Computed values

1. clean Ru(0001), reaction [CH3O3S]* + Hf(NMe2)4 → NMe2* + [CH3O3S]Hf(NMe2)3* (Hf(NMe2)4 = tetrakis(dimethylamido)hafnium) at a full inhibitor layer of methanesulfonic acid (bound by MeSO3H → CH3SO3* + ½ H2; 5.7 per nm²), less one molecule per cell,, 1.57 nm² cell: r²SCAN+rVV10 Bader net atomic charge of the reacting Ru at the saddle point 0.11 e, Bader net atomic charge of the reacting O at the saddle point -1.43 e, Bader net atomic charge of the reacting Hf at the saddle point 2.58 e, Bader net atomic charge of the reacting N at the saddle point -1.10 e